Simulation summary

GGA-PBEsol run on magnesium mercury zinc sulfide (Mg₂HgZnS₄) (space group #156), (11-20) face, slab thickness = 8.0 Å finished: specific surface energy = 0.44 J/m2
GGA-PBEsol run on U₂SbN₂ (space group #139) finished: magnetic moment = 0.60 μB per atom
MACE-MPA-0 (machine-learned potential) run on La2Cu2O5 (space group Pbam) finished: formation energy per atom = -2.29 eV per atom
HSE run on GaBAs₂ (space group #156) finished: calculated largest energy gap near the Fermi level = 0.878 eV, calculated HOMO-LUMO energy gap ΔEHL = 0.878 eV
HISS run on K5CuSb2 (space group R-3m), (10-10) surface, 6.8 Å film finished: calculated Eg = 0.00 eV
r²SCAN run on lanthanum rhodium germanide (LaRh₆Ge₄) (space group #187), Si at the Ge position (9-fold site), dopant: Si, 8.33% finished: lattice constant a = 7.165 Å, unit-cell edge length c = 3.872 Å, ⟨d⟩ from the doped site to its 9 NNs = 2.477 Å, volume change per atom = -0.589 %
HSE run on potassium sodium indium bromide (K₂NaInBr₄) (space group #10), Pb at the In position, site fraction 1/4 finished: lattice constant a = 7.855 Å, lattice parameter b = 4.603 Å, unit-cell edge length c = 8.283 Å, ⟨d⟩ from the doped site to its 6 NNs = 3.298 Å, volume change per atom = 0.146 %
r²SCAN run on K₂WO₃S (space group #12), neutral W vacancy, 28-atom simulation cell, with respect to the elemental phases finished: defect formation energy = 4.27 eV
GGA-PBEsol run on RhCoZnSn (space group F-43m) finished: density of states N(E) averaged over approximately EF ± 0.4 eV = 0.580 states/eV per atom, near-EF spin polarization = 5.40 %, elastic stiffness c11 = 183.8 GPa, elastic stiffness c12 = 184.9 GPa, elastic stiffness c44 = 87.97 GPa, maximum site-projected spin moment = 0.211 μ_B
r²SCAN run on trichromium dicarbide (space group #63), Mn at the Cr position (site 1 of 2), site fraction 1/18 finished: density of states N(E) averaged over approximately EF ± 0.4 eV = 0.751 states/eV per atom
r²SCAN+D3(BJ)-ATM run on calcium zinc oxide (CaZnO₂) (space group #62), neutral Ca vacancy, 32-atom simulation cell, with respect to the elemental phases (remark: doubtful: it includes the strain energy of another functional's geometry) finished: defect formation energy = 8.87 eV
HSE run on intermetallic Ca₂Zn₃ (space group #71) finished: calculated Eg = 0.00 eV
r²SCAN run on AgInTe2 (space group I-42d), P substituting for In, 1 in 8 finished: lattice constant a = 6.519 Å, unit-cell edge length c = 12.76 Å, ⟨d⟩ from the doped site to its 4 NNs = 2.735 Å, volume change per atom = -0.607 %
r²SCAN+D3(BJ) run on Ba₂GeO₂S₂(010) slab (space group #11), slab thickness = 9.2 Å finished: VBM depth below vacuum = 5.95 eV
LDA run on intermetallic Fe₂Al₃(001) slab (space group #139), slab thickness = 21.4 Å finished: calculated Eg = 0.00 eV
HSE run on VPt₂SSe₅, neutral Se vacancy (site 5 of 5) in a sheet, simulation box of 27 atoms finished: thickness d from the bottommost to the topmost atom = 3.319 Å, average outward displacement of the defect's nearest neighbors = 0.005 Å, largest atomic shift in the host crystal = 0.691 Å